Simulation summary

compound, system, theory, remark, "log10(kf/s⁻¹) at 200 °C, per site at unit coverages", "log10(kf/s⁻¹) at 300 °C, per site at unit coverages", "log10(kf/s⁻¹) at 400 °C, per site at unit coverages", base-10 logarithm of the per-site reverse rate constant in s⁻¹ at 300 °C and unit coverages
reaction Ru(hfac)* + O* → Ru* + CF3C(O)2CHC(CF3)O* on Ru(0001), hfac: hexafluoroacetylacetonate, harmonic transition-state theory on rev-vdW-DF2, "this method missed its lab check on barriers; the saddle is only one stage's, and another may be higher; a lower path, on which other bonds change too, may exist; the barrier may be far too high, as the path may not begin at the reactant's lowest pose; DFT didn't follow the whole path", -12.0, -7.5, -4.4, 1.8
reaction Mo((CH3)3CN)2(N(CH3)2)2* + H* → Mo((CH3)3CN)2(N(CH3)2)* + HN(CH3)2* on Mo(111), -, harmonic transition-state theory on rev-vdW-DF2, "this method missed its lab check on barriers; only an estimate, as no saddle converged", 13.0, 13.1, 13.1, 2.3